According to r2SCAN meta-GGA, FeNi in Pmmn has a volume-specific absorption cross-section σ<sub>abs</sub>/V of a small sphere in H₂O (400–700 nm) of 14 μm²/μm³ and a volume-specific absorption cross-section σ<sub>abs</sub>/V of a small sphere in H₂O (700–1350 nm) of 4.8 μm²/μm³.